Computed values

Crystal, Space group, System, Functional, Remark, Result
Bi₆TeO₁₂, R3̄, (101̄0) face, DFT (r2SCAN), -, surface formation energy 0.3 J/m2
Sn₃TeS₂, P3̄m1, -, vdW-DF3-opt2, -, volume per atom 27 Å³/atom
hafnia, Pca2₁, -, r2SCAN+rVV10, -, net magnetic moment μ 0.0 μB per atom
CrFe3B2, Fmm2, -, DFT (r2SCAN), -, max. atomic moment 2.46 μ_B; spontaneous magnetization 1.54 T; magnitude of the spin polarisation P at the Fermi energy 27 %; energy of the lowest non-ferromagnetic order relative to the ferromagnetic state 19 meV per magnetic atom
Zn₂SeS, P4̄m2, -, r2SCAN+rVV10, -, bulk modulus K 74 GPa
SnBa₂Te₅, Pnma, -, hybrid DFT (HSE06), -, "theoretical smallest direct band-gap energy E_g,dir 0.20 eV"
Zr₂Y₂N₃, C2/m, -, DFT (r2SCAN), -, theoretical density 6.24 g/cm3; signed distance to the hull of all other phases (positive above) 90 meV atom⁻¹; E_coh 6.48 eV/atom; density of states at the Fermi level 0.39 per eV per atom
SbSeO₄F₃, P2₁2₁2₁, -, HSE06+D3, -, volume per atom 15 Å³/atom
Rb₂GeTeO₆, R3, -, DFT (r2SCAN), -, ΔE_f -1.6 eV/atom
Ba₇CaO₁₆, Cm, (311̄) face, DFT (r2SCAN), -, surface formation energy 0.6 J/m2
TaTi₄Ca₄NaSi₅O₂₅, P1, -, r2SCAN+U, -, theoretical E_gap 3.5 eV
TaPdPt2, Pmmn, -, DFT (r2SCAN), -, volume per atom 15 Å³/atom
Zr₃Hf₄N₈, C2/m, isolated As solute atom, DFT (r2SCAN), -, solution energy of As on the N site 2.17 eV; solution energy of As on the N site at saturation 2.25 eV; misfit volume of substitutional arsenic on the nitrogen sublattice 11.2 Å3
rhombohedral cadmium titanium oxide, -, (0001) face, RPBE, -, RPBE adsorption energy of H 0.11 eV
Co₇Ge, Pmm2, chlorine at an interstitial site, DFT (r2SCAN), with the framework broken, binding energy of a single interstitial Cl atom -4.43 eV
RbCu2I3, Pnma, -, DFT (r2SCAN), -, bulk modulus K 14 GPa
Zr₂ScN₃, P6₃mc, -, DFT (r2SCAN), -, mean specific surface energy of the Wulff polyhedron 2.172 J/m2; fractional area of the dominant set of symmetry-equivalent faces on the Wulff polyhedron 45 %; flatness of the Wulff polyhedron 1; elongation of the Wulff polyhedron 1.32; ECS sphericity 0.93; formation energy of a 5-nanometer particle -1.844 eV/atom
perovskite YGaO3, Pnma, interstitial Br, "r2SCAN, against HSE06's band edges", -, donor ionization energy 2.33 eV; acceptor level above the VBM 3.63 eV; energy separation between the deepest defect level and the nearest band edge 2.33 eV
LiAuS, Fddd, (011) surface, r2SCAN+rVV10, -, surface formation energy 0.6 J/m2
RbY(SeO4)2, I-4, -, DFT (r2SCAN), -, volume per atom 14 Å³/atom
1T-PtS2, P-3m1, "scheme: MBD-FI, parts: layers", HSE06+MBD-FI (on r2SCAN+rVV10's structures), -, interlayer binding energy (HSE06+MBD-FI) 14.3 meV/Å^2
yttrium tritelluride, Cmcm, -, vdW-DF3-opt2, -, theoretical density 6.58 g/cm3; signed distance to the hull of all other phases (positive above) -21 meV atom⁻¹; density of states at the Fermi level 0.24 per eV per atom
Ti₃GeN, Pm3̄m, -, DFT (r2SCAN), -, net magnetic moment μ 0.6 μB per atom
PtFe₂, I4₁/amd, neon at an interstitial site, DFT (r2SCAN), -, binding energy of a single interstitial Ne atom -4.37 eV; relaxation volume Ω_rel of an interstitial neon atom 13.9 Å3; change in total magnetic moment of the cell on adding one Ne atom -0.25 μ_B
Bi2I4O13, P212121, -, hybrid DFT (HSE06), -, "theoretical smallest direct band-gap energy E_g,dir 4.29 eV"
Bi₃Ca₅O, I4/mcm, -, DFT (r2SCAN), -, shear modulus of elasticity 18 GPa; Young's modulus of elasticity 46 GPa
Ta5Ge3, I4/mcm, -, RPBE, −2.42 eV on another face, RPBE adsorption energy of O -3.017 eV
Ca₄LiB₃N₆, Im3̄m, "neutral nitrogen monovacancy, N-rich", DFT (r2SCAN), -, formation energy 3.8 eV
pyrochlore V₂Lu₂O₇, -, helium at an interstitial site, DFT (r2SCAN), -, binding energy of a single interstitial He atom -1.39 eV; relaxation volume Ω_rel of an interstitial helium atom 5.0 Å3; change in total magnetic moment of the cell on adding one He atom 0.00 μ_B
Bi₄Pb₅, C2/m, (113̄) face, r2SCAN+rVV10, -, surface formation energy 0.5 J/m2
Zn₁₆Cu₇Zr₆, Fm3̄m, (210) face, DFT (PBEsol), -, surface formation energy 1.8 J/m2
Ga₄Mn, Im3̄m, (110) face, DFT (r2SCAN), -, r2SCAN molecular adsorption energy of H₂O -0.35 eV